| Compound | Symmetry | Theory | ε_inf | Ionic dielectric constant | Real part of the refractive index | Birefringence Δn | R (below E_g) | Electronic contribution to the polarizability [Å³ per formula unit] |
|---|---|---|---|---|---|---|---|---|
| BaAg2SiS4 | I222 | r²SCAN | 5.62 | 5.50 | 2.37 | 0.166 | 0.165 | 26.8 |
| Li2TeS3 | P21/c | r²SCAN | 6.88 | 8.62 | 2.62 | 0.367 | 0.201 | 19.6 |